crystal  space group  case  theory  remark  local p-channel spin population (PAW-sphere projection) [electrons]
monoclinic HfO2  P21/c  La on Hf's site next to interstitial Cu, charge -1, spin 1/2, about C1 symmetry, nucleus: O with 1 Cu at 1.94 Å, 2 Hf at 2.09 to 2.10 Å and 1 La at 2.42 Å, 1.94 Å from the atom with the most spin  HSE06  this charge is never the stable one  0.061
alpha-Al2O3  R-3c  F on O's site next to La on Al's site, charge 0, spin 1/2, about C1 symmetry, nucleus: O with 4 Al at 1.87 to 2.01 Å, 1.9 Å from the atom with the most spin  HSE06  this charge is never the stable one  0.021